First-principles data

When ordered Sn0.5Si0.5S2 in C2 is calculated with PBEsol (remark: doubtful), the hole mass (harmonic mean over directions) is 1.423 m_e. When CdPbSSe in R3m (+0.5% biaxial strain in the (11-20) plane) is calculated with PBE0@PBE, the calculated smallest direct gap is 1.932 eV. When V4CN3 in Pm-3m (on the lattice of Ti4CN3) is calculated with PET-OMat-S (machine-learned potential), the longitudinal speed of sound in a polycrystal is 8.155 km/s, the transverse speed of sound in a polycrystal is 4.915 km/s and the elastic Debye temperature is 757.5 K. We ran PBE on orthorhombic perovskite LaInO3 and found that its calculated band gap is 2.72 eV. When Pb4SnSe5 in I4/mmm is calculated with HSE06 (remark: doubtful: the k-points may have missed a band edge, or a crossing of bands), the calculated band gap is 0.37 eV. When orthorhombic PdSi is calculated with SCAN, the density of states within about 0.2 eV of the Fermi level is 0.260 states/eV per atom. We ran PBE on ScInSn in F-43m and found that its volume is 27.7 Å³ per atom. When WMoSSe3 in P3m1 is calculated with vdW-DF-C09, the mean electron effective mass is 0.61 electron masses. When Al5GaN6 in P4/mmm is calculated with PBEsol (remark: doubtful), the hole mass (harmonic mean over directions) is 0.593 m_e. We ran PBE0 on HfTiSn3S5Se5 in P3m1 (biaxial ε∥ = -2.25%, (0001) plane) and found that its calculated smallest direct gap is 1.196 eV. When Al3Co in Pm-3m is calculated with EAM (force field), the shear modulus (Hill average) is 45.98 GPa, the Young's modulus (Hill average) is 119.8 GPa, the elastic constant C11 is 145.0 GPa, the elastic constant C12 is 79.48 GPa, the elastic constant C44 is 57.72 GPa and the Poisson's ratio (Hill average) is 0.303. When CsRbCl2 in P-3m1 is calculated with vdW-DF-cx, the volume is 38.1 Å³ per atom. We ran HSE03 on AlTaO4 in Cmc2_1 ([001]–[010] shear strain: +6.75%) and found that its calculated smallest direct gap is 4.688 eV. When ordered Al0.25Ga0.75P in P-43m is calculated with PBEsol, the calculated band gap is 1.48 eV. When Cs3MnCo2F9 in P6_3/mmc is calculated with PBE+U, the lattice constant a is 6.237 Å and the lattice constant c is 15.03 Å. We ran PET-OMAD-S (machine-learned potential) on Ta2W3C2N3 in P3m1 and found that its elastic constant C44 is 211.3 GPa.